First-principles data

compound & case & theory & remark & result \\
\hline
CH₂C(O)CHC(CH₂)O* → CH₂C(O)CHC(CH)O* + H* on Ru(0001) already carrying 3.9 × 10¹⁴ O adatoms/cm² & surface cell area 1.02 nm² & RPBE//rev-vdW-DF2 & the layer rearranges into a higher form than its reference, and a lower one may exist & activation barrier relative to the adsorbed reactant 1.42 eV; transition-state energy relative to the separately adsorbed products 0.27 eV; change in transition-state energy from the clean surface, with both energies relative to the gas 0.87 eV \\
the reaction Mo(N(CH3)2)4* → Mo(N(CH3)2)3* + N(CH3)2* on Mo(110) precovered with 9.1 NH per nm² & 1.75 nm² cell & RPBE//rev-vdW-DF2 & the layer rearranges into a higher form than its reference, and a lower one may exist; the barrier may be too high, as the path starts above the reactants' lowest state; the reactant is unbound in this method, so this means little & activation barrier relative to the adsorbed reactant 0.85 eV \\
CHCHCHCHCHO* dissociation to CHCHCCHCHO* + H* at the (111) surface of copper & - & r2SCAN+rVV10//rev-vdW-DF2 & the same calculation in rev-vdW-DF2 missed its lab check & activation barrier relative to the adsorbed reactant 1.19 eV \\
CH₂CCHCH* dissociation to CH₂CCHC* + H* at the (111) surface of rhodium & - & r2SCAN+rVV10//rev-vdW-DF2 & the same calculation in rev-vdW-DF2 missed its lab check; the slab's lower magnetic state isn't used & activation barrier relative to the adsorbed reactant 0.50 eV \\